Relaxed structures from a DFT study of interstitial N at the Si core of the Frank partial of vacancy type in SiC (P63mc)

They can include metastable forms and reference structures, such as a clean host or a free molecule. Learned potentials proposed many of the starting structures, and made any amorphous part.

The defect in the perfect supercell (C384NSi384, charge +3), relaxed in r2SCAN:
769
Lattice="15.992 -20.1532 0 15.992 20.1532 0 0 0 12.3107" pbc="T T T"
C 17.767 -15.737 0.001
C 10.659 -13.224 -0.001
C 21.322 -13.229 0
C 14.216 -10.697 -0.001
C 19.547 -10.701 -0.001
Si 10.662 -10.076 -0.001
Si 15.993 -10.071 -0.001
Si 21.324 -10.076 -0.001
C 10.664 -8.189 -0.001
C 15.994 -8.187 -0.001
C 21.325 -8.19 -0.001
Si 12.443 -7.557 -0.001
Si 17.771 -7.556 -0.001
Si 23.1 -7.559 -0.001
C 12.442 -5.663 -0.001
C 17.771 -5.663 -0.001
C 23.102 -5.665 -0.001
Si 15.995 -5.039 -0.001
Si 21.322 -5.04 -0.001
Si 26.649 -5.045 -0.001
C 5.339 -3.174 0.01
C 10.666 -3.154 -0.001
C 15.994 -3.151 -0.001
C 21.324 -3.152 -0.001
C 26.656 -3.152 0
Si 14.219 -2.52 -0.001
Si 19.545 -2.521 -0.001
Si 24.87 -2.521 -0.001
C 14.216 -0.626 -0.001
C 19.544 -0.626 -0.001
Si 15.994 -0.003 -0.001
Si 21.317 -0.002 -0.001
C 5.33 1.878 -0.001
C 10.662 1.885 -0.001
C 15.991 1.886 -0.001
C 21.32 1.886 -0.001
Si 12.443 2.518 -0.001
Si 17.768 2.516 -0.001
Si 23.092 2.519 -0.001
C 7.106 4.41 -0.001
C 12.438 4.412 -0.001
C 17.768 4.411 -0.001
C 23.097 4.412 -0.001
Si 10.664 5.036 -0.001
Si 15.991 5.032 -0.001
Si 21.319 5.033 -0.001
C 10.661 6.924 -0.001
C 15.992 6.923 -0.001
C 21.322 6.923 -0.001
Si 8.886 7.556 -0.001
Si 14.215 7.55 -0.001
Si 24.873 7.557 -0.001
C 8.885 9.45 -0.001
C 14.216 9.449 -0.001
Si 10.661 10.071 -0.001
C 10.663 11.962 -0.001
Si 12.436 12.586 -0.001
C 12.442 14.488 -0.001
C 17.782 14.482 0.004
C 16.022 16.971 0
Si 14.21 17.62 0.003
Si 15.068 -17.583 1.538
C 15.095 -15.715 1.538
Si 13.312 -15.095 1.538
Si 18.658 -15.103 1.538
C 13.323 -13.218 1.538
C 18.657 -13.225 1.538
Si 11.544 -12.589 1.538
Si 16.881 -12.585 1.538
C 11.55 -10.698 1.538
C 16.882 -10.698 1.538
C 22.212 -10.703 1.538
Si 7.999 -10.085 1.538
Si 13.327 -10.072 1.538
Si 18.659 -10.073 1.538
C 8.001 -8.194 1.538
C 13.329 -8.187 1.538
C 18.66 -8.188 1.538
C 23.99 -8.191 1.538
Si 9.781 -7.562 1.538
Si 15.107 -7.555 1.538
Si 20.436 -7.557 1.538
Si 25.764 -7.562 1.538
C 9.78 -5.667 1.538
C 15.106 -5.663 1.538
C 20.436 -5.664 1.538
C 25.767 -5.665 1.538
Si 8.011 -5.051 1.538
Si 13.332 -5.039 1.538
Si 18.659 -5.039 1.538
Si 23.985 -5.042 1.538
N 2.74 -3.285 1.538
C 8.005 -3.159 1.538
C 13.33 -3.152 1.538
C 18.659 -3.152 1.538
C 23.989 -3.152 1.538
C 29.326 -3.149 1.538
Si 6.247 -2.531 1.538
Si 11.558 -2.521 1.538
Si 16.882 -2.52 1.538
Si 22.207 -2.521 1.538
Si 27.53 -2.521 1.538
C 1.335 -1.037 1.538
C 6.234 -0.636 1.538
C 11.552 -0.627 1.538
C 16.88 -0.626 1.538
C 22.208 -0.626 1.538
C 27.525 -0.624 1.538
C 0.374 -0.22 1.538
Si 2.931 0.047 1.538
Si 8.023 -0.001 1.538
Si 13.332 -0.002 1.538
Si 18.656 -0.003 1.538
Si 23.977 -0.001 1.538
Si 29.269 0.019 1.538
C 2.653 1.87 1.538
C 7.998 1.883 1.538
C 13.327 1.886 1.538
C 18.656 1.886 1.538
C 23.984 1.887 1.538
C 29.309 1.896 1.538
Si 4.464 2.535 1.538
Si 9.782 2.519 1.538
Si 15.105 2.516 1.538
Si 20.43 2.516 1.538
Si 25.753 2.523 1.538
C 4.439 4.412 1.538
C 9.772 4.411 1.538
C 15.103 4.411 1.538
C 20.433 4.411 1.538
C 25.762 4.415 1.538
Si 8 5.038 1.538
Si 13.328 5.034 1.538
Si 18.655 5.032 1.538
Si 23.982 5.037 1.538
C 7.996 6.923 1.538
C 13.326 6.924 1.538
C 18.657 6.923 1.538
C 23.987 6.925 1.538
Si 16.88 7.548 1.538
Si 6.222 7.559 1.538
Si 11.55 7.553 1.538
Si 22.21 7.551 1.538
C 11.55 9.449 1.538
C 16.882 9.447 1.538
C 22.213 9.447 1.538
Si 7.997 10.074 1.538
Si 13.325 10.065 1.538
Si 18.661 10.056 1.538
C 13.327 11.959 1.538
C 18.666 11.955 1.538
Si 15.1 12.571 1.538
Si 20.454 12.557 1.538
C 15.106 14.477 1.538
C 20.466 14.462 1.538
Si 18.708 14.984 1.538
Si 13.321 15.101 1.538
Si 16.967 17.309 1.538
C 15.963 -18.182 3.108
Si 17.769 -17.615 3.095
C 17.767 -15.737 3.075
Si 15.987 -15.095 3.08
C 10.659 -13.224 3.077
C 15.992 -13.219 3.078
C 21.322 -13.229 3.076
Si 14.212 -12.585 3.077
Si 19.548 -12.59 3.077
C 8.886 -10.703 3.077
C 14.216 -10.697 3.077
C 19.547 -10.701 3.077
Si 10.662 -10.076 3.077
Si 15.993 -10.071 3.077
Si 21.324 -10.076 3.077
C 10.664 -8.189 3.077
C 15.994 -8.187 3.077
C 21.325 -8.19 3.077
Si 7.12 -7.572 3.078
Si 12.443 -7.557 3.077
Si 17.771 -7.556 3.077
Si 23.1 -7.559 3.077
C 7.12 -5.673 3.078
C 12.442 -5.663 3.077
C 17.771 -5.663 3.077
C 23.102 -5.665 3.077
Si 5.356 -5.072 3.085
Si 10.67 -5.043 3.078
Si 15.995 -5.039 3.077
Si 21.322 -5.04 3.077
Si 26.649 -5.045 3.077
C 5.339 -3.174 3.066
C 10.666 -3.154 3.077
C 15.994 -3.151 3.077
C 21.324 -3.152 3.077
C 26.656 -3.152 3.077
Si 3.603 -2.56 3.109
Si 8.898 -2.524 3.078
Si 14.219 -2.52 3.077
Si 19.545 -2.521 3.077
Si 24.87 -2.521 3.077
C 3.588 -0.666 3.093
C 8.89 -0.629 3.079
C 14.216 -0.626 3.077
C 19.544 -0.626 3.077
C 24.869 -0.626 3.078
C 30.147 -0.627 3.094
Si 5.393 -0.001 3.09
Si 10.673 -0.002 3.078
Si 15.994 -0.003 3.077
Si 21.317 -0.002 3.077
Si 26.631 0.004 3.079
C 5.33 1.878 3.077
C 10.662 1.885 3.077
C 15.991 1.886 3.077
C 21.32 1.886 3.077
C 26.646 1.889 3.078
Si 7.122 2.521 3.078
Si 12.443 2.518 3.077
Si 17.768 2.516 3.077
Si 23.092 2.519 3.077
Si 28.41 2.534 3.082
C 7.106 4.41 3.077
C 12.438 4.412 3.077
C 17.768 4.411 3.077
C 23.097 4.412 3.077
C 28.426 4.421 3.078
Si 5.335 5.043 3.08
Si 10.664 5.036 3.077
Si 15.991 5.032 3.077
Si 21.319 5.033 3.077
Si 26.643 5.044 3.078
C 10.661 6.924 3.077
C 15.992 6.923 3.077
C 21.322 6.923 3.077
Si 19.545 7.548 3.078
Si 8.886 7.556 3.077
Si 14.215 7.55 3.077
Si 24.873 7.557 3.077
C 8.885 9.45 3.077
C 14.216 9.449 3.077
C 19.548 9.446 3.078
Si 10.661 10.071 3.077
Si 15.992 10.06 3.078
Si 21.328 10.06 3.079
C 10.663 11.962 3.077
C 15.995 11.959 3.078
C 21.331 11.954 3.081
Si 12.436 12.586 3.077
Si 17.774 12.563 3.08
C 12.442 14.488 3.077
C 17.782 14.482 3.073
Si 15.987 15.055 3.087
C 16.022 16.971 3.076
Si 14.21 17.62 3.073
Si 31.793 0.155 3.295
C 15.093 -15.707 4.626
Si 13.31 -15.093 4.619
Si 18.66 -15.106 4.618
C 13.323 -13.216 4.616
C 18.657 -13.226 4.615
Si 11.544 -12.588 4.616
Si 16.882 -12.585 4.617
C 11.55 -10.698 4.616
C 16.882 -10.697 4.616
C 22.212 -10.703 4.615
Si 7.999 -10.083 4.617
Si 13.327 -10.072 4.616
Si 18.66 -10.073 4.616
C 8.001 -8.193 4.617
C 13.329 -8.187 4.616
C 18.66 -8.188 4.616
C 23.99 -8.191 4.616
Si 9.78 -7.561 4.617
Si 15.107 -7.555 4.616
Si 20.436 -7.557 4.616
Si 25.764 -7.562 4.616
C 9.778 -5.666 4.616
C 15.106 -5.663 4.616
C 20.436 -5.664 4.616
C 25.768 -5.665 4.616
Si 8.009 -5.049 4.619
Si 13.332 -5.039 4.616
Si 18.659 -5.039 4.616
Si 23.986 -5.042 4.616
C 2.665 -3.157 4.598
C 8 -3.158 4.614
C 13.329 -3.151 4.616
C 18.659 -3.152 4.616
C 23.99 -3.152 4.616
C 29.332 -3.154 4.612
Si 6.236 -2.53 4.624
Si 11.557 -2.521 4.617
Si 16.882 -2.52 4.616
Si 22.208 -2.521 4.616
Si 27.535 -2.525 4.615
C 0.871 -0.613 4.606
C 6.231 -0.636 4.625
C 11.552 -0.627 4.617
C 16.88 -0.626 4.616
C 22.207 -0.626 4.616
C 27.52 -0.627 4.621
Si 2.662 0.009 4.626
Si 8.017 -0.001 4.62
Si 13.332 -0.002 4.616
Si 18.656 -0.003 4.616
Si 23.976 -0.001 4.617
C 2.664 1.884 4.614
C 7.997 1.884 4.617
C 13.327 1.886 4.616
C 18.655 1.886 4.616
C 23.983 1.887 4.616
C 29.306 1.897 4.623
Si 4.45 2.524 4.621
Si 9.78 2.519 4.616
Si 15.105 2.516 4.616
Si 20.43 2.516 4.616
Si 25.751 2.523 4.617
C 4.441 4.41 4.615
C 9.772 4.411 4.616
C 15.103 4.411 4.616
C 20.433 4.411 4.616
C 25.761 4.415 4.616
Si 8 5.038 4.617
Si 13.328 5.034 4.616
Si 18.655 5.032 4.616
Si 23.981 5.037 4.616
C 7.996 6.924 4.615
C 13.326 6.924 4.616
C 18.657 6.923 4.616
C 23.987 6.925 4.616
Si 16.88 7.549 4.616
Si 6.222 7.559 4.616
Si 11.55 7.553 4.616
Si 22.21 7.551 4.617
C 11.55 9.449 4.616
C 16.882 9.448 4.616
C 22.213 9.447 4.617
Si 7.997 10.074 4.616
Si 13.326 10.067 4.616
Si 18.659 10.061 4.617
C 13.328 11.961 4.616
C 18.661 11.958 4.618
Si 15.102 12.576 4.62
Si 20.442 12.578 4.618
C 15.106 14.48 4.622
C 20.44 14.482 4.616
Si 13.322 15.102 4.617
Si 18.669 15.089 4.624
Si 16.881 17.63 4.622
Si 15.068 -17.573 4.66
Si 29.263 0.012 4.655
C 3.548 -0.629 6.15
C 15.985 -18.256 6.159
Si 17.766 -17.623 6.16
C 17.766 -15.737 6.154
Si 15.992 -15.093 6.162
C 10.659 -13.224 6.155
C 15.993 -13.216 6.157
C 21.322 -13.229 6.154
Si 14.213 -12.585 6.156
Si 19.548 -12.591 6.155
C 8.886 -10.702 6.155
C 14.216 -10.696 6.155
C 19.547 -10.701 6.154
Si 10.662 -10.076 6.155
Si 15.994 -10.071 6.155
Si 21.324 -10.076 6.155
C 10.664 -8.189 6.155
C 15.994 -8.186 6.154
C 21.325 -8.19 6.154
Si 7.114 -7.566 6.155
Si 12.443 -7.556 6.155
Si 17.772 -7.555 6.155
Si 23.1 -7.559 6.155
C 7.112 -5.667 6.155
C 12.441 -5.663 6.155
C 17.771 -5.663 6.155
C 23.102 -5.665 6.155
Si 5.341 -5.052 6.158
Si 10.669 -5.042 6.155
Si 15.995 -5.039 6.155
Si 21.323 -5.04 6.155
Si 26.65 -5.045 6.155
C 5.332 -3.157 6.153
C 10.663 -3.153 6.154
C 15.994 -3.151 6.155
C 21.324 -3.152 6.155
C 26.658 -3.153 6.154
Si 3.566 -2.523 6.159
Si 8.894 -2.523 6.156
Si 14.219 -2.52 6.155
Si 19.545 -2.521 6.155
Si 24.871 -2.522 6.154
C 8.888 -0.629 6.157
C 14.216 -0.626 6.155
C 19.544 -0.626 6.154
C 24.867 -0.627 6.156
C 30.2 -0.623 6.158
Si 5.337 0.001 6.158
Si 10.67 -0.002 6.156
Si 15.994 -0.003 6.155
Si 21.317 -0.003 6.154
Si 26.63 0.003 6.162
Si 31.967 0.013 6.181
C 5.33 1.883 6.154
C 10.662 1.885 6.155
C 15.991 1.886 6.155
C 21.319 1.886 6.154
C 26.643 1.889 6.156
Si 7.114 2.52 6.156
Si 12.442 2.517 6.155
Si 17.768 2.516 6.155
Si 23.091 2.519 6.154
Si 28.407 2.533 6.162
C 7.107 4.41 6.154
C 12.438 4.412 6.155
C 17.768 4.411 6.155
C 23.096 4.413 6.154
C 28.424 4.421 6.156
Si 5.335 5.041 6.156
Si 10.664 5.036 6.155
Si 15.991 5.032 6.155
Si 21.318 5.034 6.155
Si 26.642 5.045 6.155
C 10.661 6.924 6.155
C 15.992 6.923 6.155
C 21.322 6.923 6.155
Si 19.545 7.549 6.155
Si 8.886 7.556 6.155
Si 14.215 7.551 6.155
Si 24.873 7.557 6.155
C 8.885 9.45 6.154
C 14.216 9.449 6.155
C 19.547 9.448 6.155
Si 10.661 10.071 6.155
Si 15.992 10.064 6.156
Si 21.326 10.066 6.155
C 10.663 11.963 6.154
C 15.995 11.96 6.156
C 21.326 11.96 6.156
Si 12.436 12.588 6.155
Si 17.771 12.581 6.157
C 12.442 14.488 6.155
C 17.772 14.487 6.154
Si 15.995 15.104 6.158
C 15.996 17.004 6.151
Si 14.211 17.631 6.157
Si 15.089 -17.615 7.693
C 15.099 -15.73 7.693
Si 13.318 -15.101 7.693
Si 18.66 -15.107 7.693
C 13.325 -13.221 7.693
C 18.657 -13.226 7.693
Si 11.546 -12.59 7.693
Si 16.883 -12.582 7.693
C 11.551 -10.699 7.693
C 16.883 -10.695 7.693
C 22.212 -10.703 7.693
Si 7.998 -10.082 7.693
Si 13.328 -10.072 7.693
Si 18.66 -10.072 7.693
C 7.999 -8.191 7.693
C 13.329 -8.187 7.693
C 18.66 -8.188 7.693
C 23.99 -8.191 7.693
Si 9.778 -7.56 7.693
Si 15.107 -7.555 7.693
Si 20.436 -7.557 7.693
Si 25.764 -7.562 7.693
C 9.776 -5.665 7.693
C 15.106 -5.662 7.693
C 20.437 -5.664 7.693
C 25.768 -5.665 7.693
Si 8.005 -5.046 7.693
Si 13.332 -5.039 7.693
Si 18.659 -5.039 7.693
Si 23.986 -5.042 7.693
C 2.666 -3.154 7.693
C 7.997 -3.154 7.693
C 13.329 -3.151 7.693
C 18.659 -3.152 7.693
C 23.991 -3.153 7.693
C 29.322 -3.151 7.693
Si 6.229 -2.524 7.693
Si 11.556 -2.521 7.693
Si 16.882 -2.52 7.693
Si 22.208 -2.521 7.693
Si 27.536 -2.521 7.693
C 0.889 -0.625 7.693
C 6.216 -0.63 7.693
C 11.552 -0.627 7.693
C 16.88 -0.626 7.693
C 22.206 -0.627 7.693
C 27.534 -0.624 7.693
Si 2.667 0.005 7.693
Si 8.003 -0.001 7.693
Si 13.332 -0.002 7.693
Si 18.656 -0.003 7.693
Si 23.974 -0.001 7.693
Si 29.298 0.008 7.693
C 2.663 1.887 7.693
C 7.995 1.884 7.693
C 13.327 1.886 7.693
C 18.655 1.886 7.693
C 23.981 1.887 7.693
C 29.311 1.894 7.693
Si 4.446 2.524 7.693
Si 9.778 2.518 7.693
Si 15.105 2.516 7.693
Si 20.43 2.516 7.693
Si 25.748 2.524 7.693
C 4.441 4.412 7.693
C 9.772 4.411 7.693
C 15.103 4.411 7.693
C 20.432 4.411 7.693
C 25.759 4.416 7.693
Si 8 5.038 7.693
Si 13.327 5.034 7.693
Si 18.655 5.032 7.693
Si 23.98 5.038 7.693
C 7.996 6.924 7.693
C 13.326 6.924 7.693
C 18.657 6.923 7.693
C 23.986 6.926 7.693
Si 16.88 7.549 7.693
Si 6.221 7.558 7.693
Si 11.55 7.554 7.693
Si 22.209 7.552 7.693
C 11.55 9.45 7.693
C 16.882 9.448 7.693
C 22.213 9.449 7.693
Si 7.997 10.074 7.693
Si 13.326 10.069 7.693
Si 18.659 10.065 7.693
C 13.329 11.963 7.693
C 18.66 11.961 7.693
Si 15.103 12.586 7.693
Si 20.439 12.584 7.693
C 15.108 14.49 7.693
C 20.437 14.485 7.693
Si 13.325 15.107 7.693
Si 18.665 15.102 7.693
Si 16.883 17.629 7.693
C 15.985 -18.256 9.228
Si 17.766 -17.623 9.226
C 17.766 -15.737 9.233
Si 15.992 -15.093 9.225
C 10.659 -13.224 9.232
C 15.993 -13.216 9.23
C 21.322 -13.229 9.232
Si 14.213 -12.585 9.231
Si 19.548 -12.591 9.232
C 8.886 -10.702 9.232
C 14.216 -10.696 9.232
C 19.547 -10.701 9.232
Si 10.662 -10.076 9.232
Si 15.994 -10.071 9.232
Si 21.324 -10.076 9.232
C 10.664 -8.189 9.232
C 15.994 -8.186 9.232
C 21.325 -8.19 9.232
Si 7.114 -7.566 9.231
Si 12.443 -7.556 9.232
Si 17.772 -7.555 9.232
Si 23.1 -7.559 9.232
C 7.112 -5.667 9.232
C 12.441 -5.663 9.232
C 17.771 -5.663 9.232
C 23.102 -5.665 9.232
Si 5.341 -5.052 9.229
Si 10.669 -5.042 9.231
Si 15.995 -5.039 9.232
Si 21.323 -5.04 9.232
Si 26.65 -5.045 9.232
C 5.332 -3.157 9.234
C 10.663 -3.153 9.232
C 15.994 -3.151 9.232
C 21.324 -3.152 9.232
C 26.658 -3.153 9.233
Si 3.566 -2.523 9.228
Si 8.894 -2.523 9.231
Si 14.219 -2.52 9.232
Si 19.545 -2.521 9.232
Si 24.871 -2.522 9.232
C 3.548 -0.629 9.237
C 8.888 -0.629 9.229
C 14.216 -0.626 9.232
C 19.544 -0.626 9.232
C 24.867 -0.627 9.231
C 30.2 -0.623 9.229
Si 5.337 0.001 9.229
Si 10.67 -0.002 9.231
Si 15.994 -0.003 9.232
Si 21.317 -0.003 9.232
Si 26.63 0.003 9.225
Si 31.967 0.013 9.206
C 5.33 1.883 9.232
C 10.662 1.885 9.232
C 15.991 1.886 9.232
C 21.319 1.886 9.232
C 26.643 1.889 9.23
Si 7.114 2.52 9.231
Si 12.442 2.517 9.232
Si 17.768 2.516 9.232
Si 23.091 2.519 9.232
Si 28.407 2.533 9.225
C 7.107 4.41 9.232
C 12.438 4.412 9.232
C 17.768 4.411 9.232
C 23.096 4.413 9.232
C 28.424 4.421 9.23
Si 5.335 5.041 9.231
Si 10.664 5.036 9.232
Si 15.991 5.032 9.232
Si 21.318 5.034 9.232
Si 26.642 5.045 9.231
C 10.661 6.924 9.232
C 15.992 6.923 9.232
C 21.322 6.923 9.232
Si 19.545 7.549 9.232
Si 8.886 7.556 9.232
Si 14.215 7.551 9.232
Si 24.873 7.557 9.232
C 8.885 9.45 9.232
C 14.216 9.449 9.232
C 19.547 9.448 9.232
Si 10.661 10.071 9.232
Si 15.992 10.064 9.231
Si 21.326 10.066 9.231
C 10.663 11.963 9.232
C 15.995 11.96 9.231
C 21.326 11.96 9.231
Si 12.436 12.588 9.231
Si 17.771 12.581 9.23
C 12.442 14.488 9.232
C 17.772 14.487 9.233
Si 15.995 15.104 9.229
C 15.996 17.004 9.236
Si 14.211 17.631 9.229
Si 15.068 -17.573 10.727
Si 29.263 0.012 10.732
C 15.093 -15.707 10.761
Si 13.31 -15.093 10.768
Si 18.66 -15.106 10.769
C 13.323 -13.216 10.77
C 18.657 -13.226 10.771
Si 11.544 -12.588 10.771
Si 16.882 -12.585 10.77
C 11.55 -10.698 10.771
C 16.882 -10.697 10.771
C 22.212 -10.703 10.771
Si 7.999 -10.083 10.77
Si 13.327 -10.072 10.771
Si 18.66 -10.073 10.771
C 8.001 -8.193 10.769
C 13.329 -8.187 10.771
C 18.66 -8.188 10.771
C 23.99 -8.191 10.771
Si 9.78 -7.561 10.77
Si 15.107 -7.555 10.771
Si 20.436 -7.557 10.771
Si 25.764 -7.562 10.771
C 9.778 -5.666 10.77
C 15.106 -5.663 10.771
C 20.436 -5.664 10.771
C 25.768 -5.665 10.771
Si 8.009 -5.049 10.768
Si 13.332 -5.039 10.771
Si 18.659 -5.039 10.771
Si 23.986 -5.042 10.771
C 2.665 -3.157 10.789
C 8 -3.158 10.773
C 13.329 -3.151 10.771
C 18.659 -3.152 10.771
C 23.99 -3.152 10.771
C 29.332 -3.154 10.775
Si 6.236 -2.53 10.762
Si 11.557 -2.521 10.77
Si 16.882 -2.52 10.771
Si 22.208 -2.521 10.771
Si 27.535 -2.525 10.771
C 0.871 -0.613 10.781
C 6.231 -0.636 10.762
C 11.552 -0.627 10.77
C 16.88 -0.626 10.771
C 22.207 -0.626 10.771
C 27.52 -0.627 10.765
Si 2.662 0.009 10.761
Si 8.017 -0.001 10.767
Si 13.332 -0.002 10.771
Si 18.656 -0.003 10.771
Si 23.976 -0.001 10.77
C 2.664 1.884 10.773
C 7.997 1.883 10.77
C 13.327 1.886 10.771
C 18.655 1.886 10.771
C 23.983 1.887 10.771
C 29.306 1.897 10.764
Si 4.45 2.524 10.766
Si 9.78 2.519 10.77
Si 15.105 2.516 10.771
Si 20.43 2.516 10.771
Si 25.751 2.523 10.77
C 4.441 4.41 10.771
C 9.772 4.411 10.771
C 15.103 4.411 10.771
C 20.433 4.411 10.771
C 25.761 4.415 10.771
Si 8 5.038 10.77
Si 13.328 5.034 10.771
Si 18.655 5.032 10.771
Si 23.981 5.037 10.771
C 7.996 6.924 10.771
C 13.326 6.924 10.771
C 18.657 6.923 10.771
C 23.987 6.925 10.771
Si 16.88 7.549 10.771
Si 6.222 7.559 10.771
Si 11.55 7.553 10.771
Si 22.21 7.551 10.77
C 11.55 9.449 10.771
C 16.882 9.448 10.77
C 22.213 9.447 10.769
Si 7.997 10.074 10.771
Si 13.326 10.067 10.771
Si 18.659 10.061 10.769
C 13.328 11.961 10.771
C 18.661 11.958 10.769
Si 15.102 12.576 10.766
Si 20.442 12.578 10.768
C 15.106 14.48 10.765
C 20.44 14.482 10.771
Si 13.322 15.102 10.77
Si 18.669 15.089 10.763
Si 16.881 17.63 10.764
Si 31.793 0.155 12.092
C 15.963 -18.182 12.279
Si 17.769 -17.615 12.291
Si 15.987 -15.095 12.307
C 15.992 -13.219 12.309
Si 14.212 -12.585 12.309
Si 19.548 -12.59 12.309
C 8.886 -10.703 12.309
Si 7.12 -7.572 12.308
C 7.12 -5.673 12.309
Si 5.356 -5.072 12.302
Si 10.67 -5.043 12.309
Si 3.603 -2.56 12.277
Si 8.898 -2.524 12.309
C 3.588 -0.666 12.293
C 8.89 -0.629 12.308
C 24.869 -0.626 12.309
C 30.147 -0.627 12.293
Si 5.393 -0.001 12.297
Si 10.673 -0.002 12.309
Si 26.631 0.004 12.308
C 26.646 1.889 12.309
Si 7.122 2.521 12.309
Si 28.41 2.534 12.305
C 28.426 4.421 12.309
Si 5.335 5.043 12.307
Si 26.643 5.044 12.309
Si 19.545 7.548 12.309
C 19.548 9.446 12.309
Si 15.992 10.06 12.309
Si 21.328 10.06 12.308
C 15.995 11.959 12.309
C 21.331 11.954 12.306
Si 17.774 12.563 12.307
Si 15.987 15.054 12.3
